Compound, System, Theory, Remark, (+1/0) charge transition level above the VBM of monoclinic HfO2 [eV]
O vacancy in the near-interface region of crystalline monoclinic HfO2(001) on amorphous SiO2, "4.6 Å into the amorphous SiO2 from interface 2, at a site bonded to 2 Si", TASK, one site in one model; a metastable level in HSE06; the same calculation in HSE06 missed its lab check, 0.76